Calculated properties

LAK on r²SCAN geometries gives an O atom (bonded to 2 In, 1 Ga and 1 Zn; to 1 In, 1 Ga and 1 Zn without the defect; 3.47 Å from the defect) at interstitial H (charge +1; as a hydroxyl; nearest metals In at 2.5 Å, Zn at 2.5 Å, Zn at 2.8 Å, In at 2.9 Å and In at 3.0 Å) in amorphous mixed oxide of indium, gallium and zinc in the atomic proportions 3:2:1 (remark: such values missed their lab check; a learned potential made the glass) a quadrupole coupling C_Q of ¹⁷O of 2.87 MHz.
HSE06 ΔSCF on r²SCAN+rVV10 geometries predicts that an N atom (in H3N2; bonded to 2 H and N; accepting an H bond from N, donating an H bond to N) of the adsorbed product of the step NH2* + N2H4 → NHNH2* + NH3 on GaN(10-10) surface with every topmost Ga capped by one NH2 and every topmost N by one H (surface coverage 1.01 nm⁻²) (remark: not checked against measurements; the product may have lower forms) has a core-level N 1s binding-energy shift (relative to N bonded to 2 H and N in gaseous N2H4) of -2.10 eV.
r²SCAN on HSE06 geometries gives mercury substituting for silicon in 4H-carborundum (4H polytype, charge -1, spin 1/2, on the hexagonal site of Si, about C1 symmetry, nucleus: C with 3 Si at 1.82 to 1.85 Å and 1 Hg at 2.17 Å, 3.51 Å from the atom with the most spin) (remark: in a test radical the isotropic part was over 25% off the all-electron value) an isotropic ¹³C hyperfine coupling a of 26.5 MHz and an axial ¹³C hyperfine coupling b (A∥ = a + 2b) of 18.6 MHz.
DD-PBE0 on HSE06 geometries predicts that the niobium–silicon complex (Nb_Hf–Si_Hf) in baddeleyite-type hafnium dioxide (charge 0, spin 1/2, about C1 symmetry, nucleus: Hf with 7 O at 2.09 to 2.25 Å, 3.44 Å from the atom with the most spin) has a net spin on the atom (in its Voronoi cell) of 0.005 electrons.
transition-state theory on rev-vdW-DF2//r²SCAN+rVV10 gives the etch step PF3(g) → F (on 1 In) + PF2 (on 1 As) (PF3 breaking its P-F bond) on clean InAs(110) (1.57 nm² surface cell) (remark: not checked against measurements; the saddle may be that of another motion) a log10 of the rate of crossing the barrier in s⁻¹ (from the gas at 1 Torr, per free site, 25 °C) of -3.7, a log10 of the rate of crossing the barrier in s⁻¹ (from the gas at 1 Torr, per free site, 250 °C) of -1.5, a log10 of the rate of crossing the barrier in s⁻¹ (from the gas at 1 Torr, per free site, 600 °C) of -0.2, a log10 of the rate constant of crossing the barrier in s⁻¹ (from the adsorbed state, 25 °C) of 2.9, a log10 of the rate constant of crossing the barrier in s⁻¹ (from the adsorbed state, 250 °C) of 6.8 and a log10 of the rate constant of crossing the barrier in s⁻¹ (from the adsorbed state, 600 °C) of 8.9.
RPBE predicts that Mn substituting for Al at the Σ5 (210)[001] symmetric tilt grain boundary in CsCl-type NiAl (one solute atom per 0.73 nm²) (remark: not checked against measurements) has a Rice-Wang change in the work of separation per solute atom (negative if embrittling) (solute left where the cleavage finds it) of 0.36 eV.
a mean-field microkinetic model on r²SCAN+rVV10//rev-vdW-DF2 (worse than guessing on published processes) gives thermal ALD of NiSi2 on Si-terminated NiSi2(111) using Ni(EtCp)2 and SiH3Cl dosed in that order (doses: 10 Pa for 2 s then 100 Pa for 10 s, with 5 s purges) (remark: this model missed its lab check; growth from the precursor alone may be false; the model has no sink for the precursor's carbon, so any that stays limits growth; saturation is unsure, as dense layers rebuild the surface; unlimited, CVD-like growth from an endless supply of gas, off the film's composition, with solid C favoured) a net Ni growth per cycle (300 °C) of 1.1 atoms/nm², a net Si growth per cycle (300 °C) of 0.24 atoms/nm², a net Ni growth per cycle (400 °C) of 22 atoms/nm² and a net Si growth per cycle (400 °C) of 3.8 atoms/nm².
r²SCAN+rVV10 predicts that ZrO2:Pr (Pca2₁, 6.25% cation-site substitution, 1.56% of O sites vacant for charge balance) (stress-free, single Zr30Pr2O63 special quasirandom structure, collective polarization reversal through the Pbcm intermediate with oxygen crossing the cation planes) (remark: this method missed its lab check; real films switch at far lower fields) has an intrinsic coercive field from the path's steepest slope (forward) of 14.4 MV/cm and an intrinsic coercive field from the path's steepest slope (backward) of 13.7 MV/cm.
rev-vdW-DF2 predicts that a single Cl adatom on bare Si(100), with buckled dimers (p(2×2)) (remark: the same calculation in r2SCAN+rVV10 missed its lab check on barriers; the search for paths was incomplete) has a hopping diffusion barrier in the easiest direction of 1.109 eV and a hopping diffusion barrier in the second easiest direction of 1.216 eV.
TASK on r²SCAN geometries predicts that InSb (F-43m) with Te on 1.56% of the Sb sites (2.3×10²⁰ cm⁻³) (periodic array of neutral dopants, at the undoped r2SCAN+rVV10 lattice, no spin-orbit coupling) (remark: not checked against measurements) has a dopant scattering potential for electrons (rms matrix element times cell volume, between states 0.83 Å⁻¹ apart and 0.75 eV from the band edge) of 110 eV Å³.
rev-vdW-DF2//r²SCAN+rVV10 predicts that the reaction NH3(g) + H* → NH2* + H2(g) (exchange with a surface group; the molecule's H atom bonds to the surface group's H atom, and the rest of the molecule stays on the surface) at a surface In atom on InN(0001) surface with hydrogen adatoms (75% H coverage of the top-layer atoms, lateral cell area 1.30 nm²) (remark: not checked against measurements; a higher saddle may lie on the way; the barrier may be largely the molecule's release from another site; the saddle covers only a later part of the step; the saddle may be that of another motion) has an activation barrier (from the adsorbed state) of 1.28 eV and a transition-state energy (relative to the separated reactants) of -0.15 eV.
harmonic transition-state theory on rev-vdW-DF2 predicts that bond scission in Al(CH3)3* to give Al(CH3)2* and CH3* on Al-terminated Al3Ta(110) with a pre-existing I adlayer of 5.7 atoms per nm² (surface cell area 1.4 nm²) (remark: this method missed its lab check on clean surfaces' barriers; the layer rearranges into a higher form than its reference, and a lower one may exist; it may split as it lands; only an estimate, as no saddle converged) has a log10 of the forward rate constant in s⁻¹ (200 °C) of 8.6, a log10 of the forward rate constant in s⁻¹ (300 °C) of 9.3 and a log10 of the forward rate constant in s⁻¹ (400 °C) of 9.9.
optB88-vdW//rev-vdW-DF2 predicts that the reaction Rh(EtCp)(cod)* → Rh(cod)* + (EtCp)* on Rh(111) precovered with 5.7 CO per nm² (1.57 nm² cell, cod: 1,5-cyclooctadiene) (remark: the same calculation in rev-vdW-DF2 missed its lab check on clean surfaces' barriers; the clean surface's value is doubtful; the saddle is mainly another motion than the bond's breaking) has an energy of the transition state less that on the clean surface, both relative to the gas of -1.50 eV.
r2SCAN meta-GGA gives a Ga atom (bonded to 5 O at 1.84 to 2.05 Å) in amorphous oxide of In and Ga in the atomic ratio 1:1 (quenched sample no. 6, free of defects) (remark: such values missed their lab check; a learned potential made the glass) a quadrupole coupling C_Q of ⁷¹Ga of 10.9 MHz and a field-gradient asymmetry η of 0.54.
r²SCAN ΔSCF on r²SCAN+rVV10 geometries predicts that a surface Si atom (bonded to 4 O, and to Mo of the adsorbate; 1.4 Å below the adsorbate-free surface's top heavy atom) beside intact adsorbed Mo(C6H6)2 on dried non-crystalline SiO2 with strained, surface-exposed Si and free OH at an areal density of 1.4 nm⁻² (surface coverage 0.69 nm⁻²) (remark: its lab check passed, but had no case like this; one small patch, and a learned potential made the glass; the surface is metastable, as it has a lower form) has a core-level Si 2p3/2 binding energy (from the vacuum level of the adsorbate-free surface, calibrated to one measured line) of 108.14 eV, a core-level Si 2p3/2 binding-energy shift (relative to the substrate's own line) of -0.67 eV, an initial-state part of the Si 2p3/2 shift (relative to the substrate's own line) of 0.53 eV and a final-state (screening) part of the Si 2p3/2 shift (relative to the substrate's own line) of -1.20 eV.
r²SCAN ΔSCF gives a Ga atom (neighbours O at 1.84, 1.86 and 1.87 Å; H at 1.60 Å; nearest metal Zn at 3.01 Å; 1.6 Å from the defect) at an O vacancy holding one H (charge +1; as H on metal; the missing O was bonded to 2 Ga and 1 Zn; nearest metals Ga at 1.7 Å, Zn at 2.2 Å, Ga at 2.9 Å, Ga at 3.0 Å and Zn at 3.3 Å) in amorphous mixed oxide of indium, gallium and zinc in the atomic proportions 1:2:1 (remark: not checked against measurements; a learned potential made the glass; includes a lasting rearrangement of the glass; without the cell's charged background, about 0.2 eV higher per unit of positive charge) a core-level Ga 2p binding-energy shift (relative to its element's mean in the defect-free film) of 0.05 eV.